{"compound": "W₂Ta₃C₅", "space_group": "R3̄m", "method": "PET-OMAD-S (machine-learned potential)", "remark": "without LO-TO splitting", "highest optical phonon frequency at Γ [cm-1]": 708}
{"compound": "SiMnSe₄", "space_group": "C2/m", "method": "rVV10", "remark": "without LO-TO splitting", "highest optical phonon frequency at Γ [cm-1]": 346}
{"compound": "Hf2NbIn", "space_group": "Cmcm", "method": "PET-OMat-S (machine-learned potential)", "remark": "without LO-TO splitting", "highest optical phonon frequency at Γ [cm-1]": 178}
{"compound": "Li₂CdSiSe₂Te₂", "space_group": "Fmm2", "method": "SG4", "remark": "without LO-TO splitting", "highest optical phonon frequency at Γ [cm-1]": 408}
{"compound": "MoRh₈", "space_group": "I4/mmm", "method": "GFN1-xTB (tight binding)", "remark": "without LO-TO splitting", "highest optical phonon frequency at Γ [cm-1]": 194}
{"compound": "Ta5Ni", "space_group": "P4/mmm", "method": "PBEsol", "remark": "without LO-TO splitting", "highest optical phonon frequency at Γ [cm-1]": 185}
{"compound": "Sn₃Cd₄SeTe₆", "space_group": "C2/m", "method": "PET-OMat-S (machine-learned potential)", "remark": "without LO-TO splitting", "highest optical phonon frequency at Γ [cm-1]": 113}
{"compound": "HfGeSi₂O₈", "space_group": "P3", "method": "PET-OMAD-S (machine-learned potential)", "remark": "without LO-TO splitting", "highest optical phonon frequency at Γ [cm-1]": 1165}
{"compound": "RuCo4Ni", "space_group": "Amm2", "method": "SevenNet-l3i5 (machine-learned potential)", "remark": "without LO-TO splitting", "highest optical phonon frequency at Γ [cm-1]": 301}
{"compound": "C₃₄H₂₀F₄O₂", "space_group": "P1̄", "system": "under an applied pressure of 4.5 GPa", "method": "rVV10", "remark": "without LO-TO splitting", "highest optical phonon frequency at Γ [cm-1]": 3188}
{"compound": "BeSnPAs", "space_group": "Cc", "method": "PET-OMAD-S (machine-learned potential)", "remark": "without LO-TO splitting", "highest optical phonon frequency at Γ [cm-1]": 582}
{"compound": "ordered Mg₃Ga₀.₅Al₀.₅", "space_group": "P4/mmm", "method": "SevenNet-l3i5 (machine-learned potential)", "remark": "without LO-TO splitting", "highest optical phonon frequency at Γ [cm-1]": 222}
{"compound": "Hf₄CrCN₄", "space_group": "I4mm", "method": "SevenNet-l3i5 (machine-learned potential)", "remark": "without LO-TO splitting", "highest optical phonon frequency at Γ [cm-1]": 616}
{"compound": "MoAu3", "space_group": "Pmmn", "method": "EAM (force field)", "remark": "without LO-TO splitting", "highest optical phonon frequency at Γ [cm-1]": 140}
{"compound": "CrAl₄", "space_group": "I4/m", "method": "PBEsol", "remark": "without LO-TO splitting", "highest optical phonon frequency at Γ [cm-1]": 403}
{"compound": "MgCN2", "space_group": "I-42d", "method": "PBEsol", "remark": "without LO-TO splitting", "highest optical phonon frequency at Γ [cm-1]": 2128}
{"compound": "YNbO4", "space_group": "I41/amd", "measured": "YNbO4 (M fergusonite (monoclinic), C2/c): highest zone-centre phonon 815 cm⁻¹ (powder, Raman-active modes only, Raman spectroscopy)", "method": "PBEsol", "remark": "without LO-TO splitting", "highest optical phonon frequency at Γ [cm-1]": 898}
{"compound": "Au₆In₂Ge", "space_group": "C2/m", "method": "r2SCAN", "remark": "without LO-TO splitting", "highest optical phonon frequency at Γ [cm-1]": 155}
{"compound": "Tl₂SiSTe₂", "space_group": "I4mm", "method": "PET-OMat-S (machine-learned potential)", "remark": "without LO-TO splitting", "highest optical phonon frequency at Γ [cm-1]": 499}
{"compound": "NbMo", "space_group": "Pm3̄m", "method": "PET-OMAD-S (machine-learned potential)", "remark": "without LO-TO splitting", "highest optical phonon frequency at Γ [cm-1]": 246}
{"compound": "Mg₂AsN₃", "space_group": "Cmc2₁", "method": "PET-OMat-S (machine-learned potential)", "remark": "without LO-TO splitting", "highest optical phonon frequency at Γ [cm-1]": 799}
{"compound": "U₂Mn", "space_group": "P6/mmm", "method": "PBEsol", "remark": "without LO-TO splitting", "highest optical phonon frequency at Γ [cm-1]": 212}
{"compound": "LuAlSi₂", "space_group": "P3̄m1", "method": "MACE-MPA-0 (machine-learned potential)", "remark": "without LO-TO splitting", "highest optical phonon frequency at Γ [cm-1]": 378}
{"compound": "Co3Zn2B2", "space_group": "Cmmm", "method": "r2SCAN", "remark": "doubtful; without LO-TO splitting", "highest optical phonon frequency at Γ [cm-1]": 870}
{"compound": "MgTaPd₆", "space_group": "P4/mmm", "method": "EAM (force field)", "remark": "without LO-TO splitting", "highest optical phonon frequency at Γ [cm-1]": 328}
{"compound": "CaCu₂Sn₂", "space_group": "Cmcm", "method": "PBEsol", "remark": "without LO-TO splitting", "highest optical phonon frequency at Γ [cm-1]": 219}
{"compound": "Ga₂AlB₂As₅", "space_group": "Imm2", "method": "MACE-MPA-0 (machine-learned potential)", "remark": "without LO-TO splitting", "highest optical phonon frequency at Γ [cm-1]": 425}
{"compound": "ErNiAs", "space_group": "F4̄3m", "method": "PBEsol", "remark": "without LO-TO splitting", "highest optical phonon frequency at Γ [cm-1]": 181}
{"compound": "BaCa₂Hg₄", "space_group": "Immm", "method": "SevenNet-l3i5 (machine-learned potential)", "remark": "without LO-TO splitting", "highest optical phonon frequency at Γ [cm-1]": 140}
{"compound": "Sc₂PtAl₄Ge₂", "space_group": "I4/mmm", "method": "PET-OMat-S (machine-learned potential)", "remark": "without LO-TO splitting", "highest optical phonon frequency at Γ [cm-1]": 346}
{"compound": "CrTa₄ZrB₆", "space_group": "P2/m", "method": "PBEsol", "remark": "without LO-TO splitting", "highest optical phonon frequency at Γ [cm-1]": 708}
{"compound": "GdCuO₂", "space_group": "R3̄m", "method": "SevenNet-l3i5 (machine-learned potential)", "remark": "without LO-TO splitting", "highest optical phonon frequency at Γ [cm-1]": 644}